When a substitutional Zn impurity at the Ni site (ZnNi) in CdI2-type NiO₂ (16.7% Zn) is calculated with HSE06+D3(BJ), the computed widest gap near the Fermi level is 0.919 eV, the computed gap between filled and empty levels is 0.912 eV, the net spin moment of the cell is 2 μB and the largest spin moment on one atom is 0.321 μB.
We ran MS0 on Cd substituting for In (site 1 of 3) in In3Ga5As8 (space group Pm) (1 in 6) and found that its computed gap between filled and empty levels is 0.000 eV.
When a substitutional Br impurity at the Te site (BrTe) in HgZn₃Se₃Te (space group P3m1, No. 156) (1 in 4) is calculated with vdW-DF2, the computed gap between filled and empty levels is 0.000 eV.
We ran PBEsol on Fe₇GaAl₄ (space group P3̄m1, No. 164) and found that its transverse speed of sound in a polycrystal is 3.361 km/s and its elastic Debye temperature is 488.9 K.
We ran r2SCAN on a (101̄0)-oriented surface of Ti₃Ni₃Ge₂Si (space group P6̄2m, No. 189) (5.3 Å film) and found that its density of states within about 0.2 eV of the Fermi level is 1.150 states/eV per atom.
We ran PBEsol on the (100) surface of BaMn2PAs (space group I4mm) (5.7 Å film) and found that its mean distance to the nearest neighbour is 2.449 Å, its distance between the film's outermost nuclei is 4.075 Å and its shortest distance between two atoms is 2.216 Å.
We ran PET-OMAD-S (machine-learned potential) on MgIn2Y3Zn3 (space group Amm2) and found that its formation energy is -0.45 eV per atom.
We ran PBEsol on CrIrGa₂ (space group Fm3̄m, No. 225) and found that its bulk modulus is 176 GPa.